Calculated properties

Formula  System  Functional  Remark  Result
an adlayer of CH2CHCH2 on Ir(100)  1.19 nm² cell  RPBE//rev-vdW-DF2  -  mean formation energy per adsorbate (0.8 per nm², against CH4(g) and H2(g)) 2.48 eV; mean formation energy per adsorbate (1.7 per nm², against CH4(g) and H2(g)) 2.51 eV; mean formation energy per adsorbate (2.5 per nm², against CH4(g) and H2(g)) 2.53 eV; mean formation energy per adsorbate (3.4 per nm², against CH4(g) and H2(g)) 2.57 eV; mean formation energy per adsorbate (4.2 per nm², against CH4(g) and H2(g)) 2.93 eV; mean formation energy per adsorbate (5.0 per nm², against CH4(g) and H2(g)) 3.28 eV
adlayer of EtCp on Al-terminated Ni2Al3(10-11)  simulation cell of 1.93 nm² in the surface plane  RPBE//rev-vdW-DF2  not checked against measurements  mean formation energy per adsorbate (4.1 per nm², against CH4(g) and H2(g)) 8.28 eV